Calculated properties

DFT (PBE) run on TiPtS2Se2 (P-3m1, trigonal) (remark: doubtful: it includes the strain energy of another functional's geometry) finished: E_f = -0.8 eV atom⁻¹
DFT (PBEsol) run on InSc2F9 (Cmmm) finished: E_f = -3.5 eV atom⁻¹
DFT-LDA run on YSiGeNbO8 (I-4m2, tetragonal) finished: E_f = -3.0 eV atom⁻¹
TPSS run on TaZr3C2Ge2 (Cmm2, orthorhombic) (remark: doubtful: it includes the strain energy of another functional's geometry) finished: E_f = -0.1 eV atom⁻¹
DFT-LDA run on Hf3S2Se2Te2 (C2/m, monoclinic) finished: E_f = -1.3 eV atom⁻¹
PET-MAD-S 1.6 (machine-learned potential) run on CdPb4Se5 (I-4m2, tetragonal) finished: E_f = -0.5 eV atom⁻¹
SevenNet-l3i5 (machine-learned potential) run on Mg5Zn2O7 (I4/mmm, tetragonal) finished: E_f = -2.3 eV atom⁻¹
DFT (PBEsol) run on WCu5 (P6322) (remark: doubtful: it includes the strain energy of another functional's geometry) finished: E_f = 0.3 eV atom⁻¹